DFT results

| Formula | Symmetry | System | Functional | Average volume per atom [A^3/atom] |
|---|---|---|---|---|
| GaBN2 | P-4m2 | +2% uniaxial strain along [110] | SCAN+rVV10 | 8 |